First-principles data

compound  symmetry  case  method  remark  result
triclinic Au₃Ge₂ (010)  P-1  15.8 Å film  PBEsol  -  average nearest-neighbor distance 2.581 Å; slab thickness between the outermost nuclei 14.30 Å; shortest interatomic distance d_min 2.520 Å
SnSi2N4  Pm  Cr substituting for Si (site 3 of 4), 1 in 8  PBEsol  -  net spin magnetic moment per cell 2 Bohr magnetons
hexagonal Ta₂Nb₃CN₄  P-6m2  Zr_Nb (site 2 of 2), 1 in 12  PET-OMAD-S (machine-learned potential)  -  substitution energy -0.6 eV
orthorhombic Ag₂O₃ (silver(III) oxide)  Fdd2  (110) surface plane, 4.0 Å film  PET-MAD-S 1.6 (machine-learned potential)  -  surface energy per unit area 1.6 J/m²
orthorhombic Al₅Ge  Cmmm  neutral Al_Ge, 36-atom cell  PBEsol  -  density of states within about 0.4 eV of the Fermi energy 0.410 states/eV per atom
monoclinic Ag₅F₃Br₂ (100)  C2/m  5.1 Å film  HSE06  -  calculated smallest direct gap 2.598 eV
orthorhombic LaRhGe₂ (001)  Cmcm  8.7 Å film  PBEsol  -  surface energy per unit area 1.2 J/m²
monoclinic Hf₄Zr₂CN₅  C2/m  neutral V_Hf, 36-atom cell, from the pure elements  r2SCAN+SOC  doubtful: it includes the strain energy of another functional's geometry  E_f 2.6 eV
cubic Ti₆Pt₇Al₁₆  Fm-3m  -  SCAN  -  density of states within about 0.4 eV of the Fermi energy 0.298 states/eV per atom
TiPt3S3Te4Se  Cm  -  EV93  -  density of states within about 0.4 eV of the Fermi energy 0.251 states/eV per atom
Y6FeSn2  P-62m  (10-10) surface, 13.9 Å film  PBEsol+DMFT  -  calculated band gap 0.0 eV
ThRh2B2C  I4/mmm  (100) surface, 3.8 Å film  r2SCAN+SOC  -  electron work function 4.1 eV
monoclinic SrAg₆Zn₆  C2/m  neutral Zn_Ag (site 2 of 3), 26-atom cell, from the pure elements  AM05  doubtful: it includes the strain energy of another functional's geometry  E_f 0.1 eV
RhPt  P4/nmm  (101) surface, 10.2 Å film  PET-MAD-S 1.6 (machine-learned potential)  -  surface energy per unit area 2.2 J/m²
beta-zinc oxalate  -  Ga_Zn, 1 in 6  PET-OMat-S (machine-learned potential)  doubtful: it includes the strain energy of another functional's geometry  substitution energy 0.1 eV
trigonal SnPt₃SSe₇  P3m1  neutral V_Pt (site 3 of 3), 48-atom cell  rVV10  -  density of states within about 0.4 eV of the Fermi energy 0.354 states/eV per atom
tetragonal Ca₃HfPd₄  P4/mmm  neutral V_Pd (8-fold site), 32-atom cell  r²SCAN  doubtful  density of states within about 0.4 eV of the Fermi energy 0.492 states/eV per atom
FrAgSnCl6  P312  -  HISS  -  bulk elastic modulus 13 GPa
AgSb2Te4  R-3m  sheet, 1 layer  rVV10  -  electron work function 5.0 eV
tetragonal MgSc₃In₂ (110)  P4/mmm  10.0 Å film  LDA  doubtful: it includes the strain energy of another functional's geometry  surface energy per unit area 1.2 J/m²
trigonal Ta₂NbSiC₄  P3m1  -  PBEsol  -  bulk elastic modulus 213 GPa
triclinic CuNb₂O₆ (copper niobate)  P-1  (100) surface plane, 14.6 Å film  PBEsol+U  not the ground state; doubtful: it includes the strain energy of another functional's geometry  surface energy per unit area 0.8 J/m²
YTi2Ir2  I4/mmm  (100) surface, 6.3 Å film  r²SCAN  -  electron work function 3.9 eV
tetragonal MgLu₂Ge₂ (100)  P4/mbm  14.1 Å film  PBEsol  -  electron work function 3.3 eV